Simulation summary

Cu₂HfP₂ [P3̄m1, No. 164], (101̄1) slab, 8.6 Å thin film by RPBE (remark: doubtful: it includes the strain energy of another functional's geometry) → surface formation energy 1.47 J m⁻²
BaCoNiAs₂ [I4̄m2, No. 119], (1 0 0) slab, 8.1 Å thin film by LDA (remark: doubtful) → electron work function 3.82 eV